With PBEsol ΔSCF on r²SCAN+rVV10 geometries, we obtain for a surface O atom (bonded to 2 H and Zn; donating an H bond to F, donating an H bond to O; 0.5 Å above the adsorbate-free surface's top heavy atom) beside intact adsorbed MoF6 on hydroxyl-covered wurtzite-type ZnO(0001) bearing 5.6 bridge-bonded OH groups per square nanometer (coverage = 0.92/nm2) (remark: its lab check passed, but had no case like this; the slab has an unscreened polarization field; partly dissociated, with a bond stretched by over 18%; the slab's own field lowers the top's lines by roughly 0.2 eV against the substrate's; a bond of the surface opens) an O 1s core ionization energy (relative to the vacuum level of the surface with no adsorbate, calibrated using one experimental peak) of 535.97 eV and an O 1s CLS relative to the substrate component of 2.45 eV. With PBE0-D3(BJ)/SMD//B3LYP-D4, we obtain for the reaction in which HO2⁻ in water oxidizes the silicon–silicon bond of the Si model cluster SiF3-SiH(SiH3)2 (with 3 extra water molecules treated explicitly, 1 mol L⁻¹ etchant, oxidation via a multistep mechanism) (remark: this method missed its lab check; another path, with a much lower barrier, may be taken instead) a Δ‡G at 25 °C (greatest increase from the reactants or any preceding local minimum) of 26.0 kJ mol⁻¹ and a log10 of the Eyring rate constant per bond (s⁻¹) at 25 °C and 1 M etchant of 8.2. With RPBE//rev-vdW-DF2, we obtain for AlH(CH3)2 on aluminum-terminated RuAl(100) with a pre-existing acetylacetonate (acac) coverage of 2.5 per nm² (1.61 nm² cell, acac: acetylacetonate) (remark: the same calculation in rev-vdW-DF2 missed its lab check on clean surfaces) an adsorption energy (negative values indicate binding) of -0.48 eV. With HSE06, we obtain for a B_Al-Be_Al pair in AlN (aluminium nitride) (charge 0, spin 1/2, about C1 symmetry, nucleus: Al with 4 N at 1.87 to 1.95 Å, 1.95 Å from the atom with the most spin) (remark: the isotropic part lacks core polarization) a principal ²⁷Al hyperfine coupling of smallest magnitude of -24.6 MHz, a principal ²⁷Al hyperfine coupling of second-largest magnitude of -26.8 MHz and a largest-magnitude principal value of the ²⁷Al hyperfine tensor of -27.4 MHz. With ωB97M-V/SMD//B3LYP-D4, we obtain for the aqueous cleavage of the Si-H bond of Si(SiH3)3-H (a cluster model of silicon) by OH⁻ (2 further explicit waters, etchant at 1 mol/L, associative path) (remark: this method missed its lab check) an electronic energy of the reactant complex relative to the isolated reactants of -19.8 kJ mol⁻¹, an electronic energy of the first transition state (Si-O bond formation) relative to the separated reactants of -20.5 kJ mol⁻¹, a ΔEel (separated reactants → INT1 adduct) of -35.1 kJ mol⁻¹, an Eel(TS2, Si–H cleavage) − Eel(separated reactants) of 13.4 kJ mol⁻¹, an INT2 electronic energy relative to infinitely separated reactants (bond broken, new substituent on the central atom) of 10.9 kJ mol⁻¹ and an electronic energy ΔE of the third TS (transfer of H) measured from the isolated reactants of 15.4 kJ mol⁻¹. With a mean-field microkinetic model on rev-vdW-DF2 (worse than guessing on published processes), we obtain for thermal ALD growth of Ti5Si3 on Si,Ti-terminated Ti5Si3 (0001) with Ti(N(CH3)2)4 as the first reactant and SiH3CH3 as the second (doses: 10 Pa for 2 s then 100 Pa for 10 s, with 5 s purges) (remark: this model missed its lab check; the model has no sink for the precursor's carbon, so any that stays limits growth; saturation is unsure, as dense layers rebuild the surface; no growth of Ti5Si3, with solid SiC favoured; that may be false, as this functional puts deposition too far uphill) a net Si deposition per ALD cycle at 300 °C of 0.00 atoms/nm², a net Ti deposition per ALD cycle at 300 °C of 0.00 atoms/nm², a net Si deposition per ALD cycle at 400 °C of 0.00 atoms/nm² and a net Ti deposition per ALD cycle at 400 °C of 0.00 atoms/nm². Calculations on the reaction NiCp(NO)* → Ni(Cp)* + NO* on Al-terminated NiAl(100) with harmonic transition-state theory on r²SCAN+rVV10//rev-vdW-DF2 (remark: the same calculation in rev-vdW-DF2 missed its lab check on barriers; an adsorbate's ring lies on the surface, and has nearly left its metal; it probably has a faster way to split; no saddle, as the path falls straight to the products) yield a log10 of the forward rate constant in s⁻¹ at 200 °C of 11.3, a log10 of the forward rate constant in s⁻¹ at 300 °C of 11.5 and a log10 of the forward rate constant in s⁻¹ at 400 °C of 11.7. With PBEsol ΔSCF on r²SCAN geometries, we obtain for a Ge_Al-Y_Al pair in α-aluminium oxide [R-3c] (charge -1, atom: O with 2 Al at 1.80 to 1.92 Å, 1 Y at 2.05 Å and 1 Ge at 2.16 Å, 2.0 Å from the defect) (remark: such values missed their lab check) an O 1s XPS chemical shift relative to the defect-free host of -1.32 eV. Calculations on cyclo[C(CH2CH3)CH2CH2CHCH]* splitting into EtCpH* and H* on (100)-oriented Ir (EtCpH: 1-ethylcyclopentadiene) with optB88-vdW//rev-vdW-DF2 (remark: not checked against measurements) yield a reaction energy for separately adsorbed reactants and products of -0.81 eV. With RPBE on rescaled r²SCAN geometries, we obtain for a free-standing wire, 1.07 nm across and running along [110], of ZrN (zirconium mononitride) [Fm-3m] (24 atoms per unit cell, composition Zr12N12, T = 300 K, transport along the wire axis) (remark: not checked against measurements) a ballistic Landauer conductance of 5.38 G₀, a specific ballistic conductance Gb/A of 0.462 ×10¹⁵ S/m², an area-normalized ballistic conductance relative to bulk of 0.415, a conductivity normalised by its bulk value at the same constant τ of 0.184 and a relative contribution of the higher-conductance spin channel to the ballistic conductance of 50 %. Calculations on a Cd_Ge center in alpha-quartz germanium oxide (growth conditions chosen to minimise the dopant's formation energy, chemical potentials of -1.98 eV (Cd) and -3.08 eV (Ge) referenced to the elements) with r²SCAN with HSE06 band edges (remark: not converged with the cell's size; an unsure finite-size correction; not checked against measurements) yield a defect formation energy at the valence band maximum (q = +4) of -0.37 eV. With HSE06-D3(BJ)//r²SCAN+rVV10, we obtain for the etch step *OH + *OH → *O + H2O(g) (H2O forming from OH and a neighbouring OH; once the site has reacted with 2 HF) on bare (010) surface of β-Ga2O3 (A_cell = 1.37 nm²) (remark: not checked against measurements; a higher saddle may lie on the way; the initial surface may have a lower form; the product is barely a minimum; the saddle covers only a later part of the step; the saddle covers only part of the step; the surface is metastable, as it has a lower form) an energy barrier for the back reaction from the adsorbed product complex of 0.03 eV. With G0W0@r²SCAN + r²SCAN relaxation energies, we obtain for a Ru_i center in zinc-blende ZnS [F-43m] (remark: a lower state may be missing; less sure for a partly filled d or f shell; a charge may not be stable; the host's gap may be too narrow; not converged with the cell's size; not checked against measurements) an E(−2/−1) - E_VBM of 3.71 eV. With HSE06 on r²SCAN geometries, we obtain for an H on metal at an O vacancy holding two H (charge +2) in a-InGaZnO (In:Ga:Zn = 3:1:1) (remark: such values missed their lab check, which had only other elements; a learned potential made the glass; some sites include a lasting rearrangement of the glass) a mean abs(C_Q) for ²H over 8 sites of 0.054 MHz, a magnitude of the ²H NQCC C_Q, lowest of 8 sites of 0.031 MHz, a ²H nuclear quadrupole coupling constant C_Q (absolute value, maximum over 8 sites) of 0.073 MHz and a variability (1 SD) in the magnitude of the ²H QCC (C_Q) across 8 sites of 0.016 MHz. Calculations on [Y(C5H7O2)(OH)(H2O)5]+ in aqueous media (square antiprismatic, singlet, ligand bound by 2 carbonyl O; ligand, in any protonation state: acetylacetonate) with B3LYP-D4/C-PCM with no outer waters yield a shortest bond length from Y to the ligand's carbonyl O of 2.303 Å, a longest bond length from Y to the ligand's carbonyl O of 2.334 Å, an Y–OH bond length of 2.201 Å, a shortest Y–OH2 bond length of 2.443 Å and an Y–H2O bond length (max) of 2.500 Å. Calculations on a 4-layer stack of WSi2N4 in AbBcBbA BcCaCcB CaAbAaC BcCaCcB stacking (sites lettered from the bottom, anions in capitals) with optB86b-vdW (remark: not checked against measurements) yield a VBM relative to the vacuum level above of -5.164 eV and a conduction band minimum relative to the top vacuum level of -3.375 eV. With PBEsol ΔSCF on r²SCAN+rVV10 geometries, we obtain for a surface Hf atom (bonded to 6 O, and to Cl of the adsorbate; 1.3 Å below the adsorbate-free surface's top heavy atom; one of 3 alike) beside reacted SOCl2 (split into ClOS (on Hf and O) and Cl (on Hf)) on clean monoclinic HfO2(-111) surface (coverage = 0.76/nm2) (remark: its lab check passed, but had no case like this; other products may be lower; less sure for a transition metal in a compound) a Hf 4f7/2 CLS relative to the substrate component of 0.11 eV. With optB88-vdW//rev-vdW-DF2, we obtain for the reaction HI* → H* + I* on Rh(111) precovered with 2.5 Me-amd per nm² (1.57 nm² cell, Me-amd: N,N'-dimethylacetamidinate) (remark: not checked against measurements) a reaction energy for separately adsorbed reactants and products of -1.99 eV. With r²SCAN+rVV10, we obtain for the band of the twist of CH2 bonded to C and Mo (mixed with the rock of CH3 bonded to C; one mode per cell) at the reacting site after the step O-MoCl4* + AlEt3 → O-MoEtCl3* + AlEt2Cl (earlier: MoCl5 binds at O-H and loses Cl as HCl) on hydroxylated α-cristobalite SiO2(101) (single silanols, 4.9 OH/nm²) (1.6 nm² per periodic cell) (remark: not checked against measurements; the product may have lower forms) an integrated IR absorption intensity per cell, polarised along the surface normal of 0.7 km/mol. With G0W0@ωB97X-D3(BJ)//ωB97X-D3(BJ), we obtain for gaseous c-C6H12 (name: cyclohexane) a negative of the energy of occupied level 1 relative to vacuum, counted from the highest, degenerate levels grouped of 10.9 eV, a negative of the energy of occupied level 2 relative to vacuum, counted from the highest, degenerate levels grouped of 11.6 eV, a negative of the energy of occupied level 3 relative to vacuum, counted from the highest, degenerate levels grouped of 12.3 eV, a negative of the energy of occupied level 4 relative to vacuum, counted from the highest, degenerate levels grouped of 12.9 eV, a negative of the energy of occupied level 5 relative to vacuum, counted from the highest, degenerate levels grouped of 13.3 eV and a negative of the energy of occupied level 6 relative to vacuum, counted from the highest, degenerate levels grouped of 15.1 eV. Calculations on a Zr atom (bonded to 4 O at 2.08 to 2.35 Å and 1 Ti at 3.72 Å; 1.9 Å from the defect's centre; 2.8 Å into the orthorhombic Hf0.5Zr0.5O2 from the electrode's outer plane that the polarization points towards) at an O vacancy (4.4 Å into the orthorhombic Hf0.5Zr0.5O2 from the electrode's outer plane that the polarization points towards) in a stack of orthorhombic Hf0.5Zr0.5O2 sandwiched between two TiN(111) electrodes with LAK ΔSCF on r²SCAN geometries (remark: atoms' shifts narrowly missed their lab check; one small model of the interface; the stack's own moments are left out; a final state screened by an electron from the metal, up to 1 eV under the poorly screened one; the oxide's binding energies are probably too high) yield a Zr 3d chemical shift with respect to ZrF4 vapour (solid's binding energy from the Fermi level, vapour's from the vacuum level) of -10.44 eV. Calculations on Co_i in amorphous Na2Si2O5 (in charge state 0, mean value across supercells) with r²SCAN (remark: a learned potential made the glass) yield a Bader charge of Co in the initial-state minimum before the hop of 0.34 e, a total magnetic moment in the initial state of migration of 1 μB, a nearest-neighbor distance of Co in the initial state of migration of 1.83 Å and a glass strain energy at the initial minimum of the migration path of 3.44 eV. Calculations on vacancy-assisted indium migration in AlSc [Pm-3m] (on the Al sublattice, in a pair with one Al vacancy) with r²SCAN (remark: not checked against measurements) yield a solute–vacancy binding energy (positive = attractive) of 0.05 eV. Calculations on an individual Hf adatom at the Ag(111) B-step with triangular microfacets with r²SCAN+rVV10 (remark: this method missed its lab check on metal adatoms; one such structure, met by chance) yield an adsorption energy vs. the gas-phase atom in the incorporated or restructured geometry of -5.057 eV.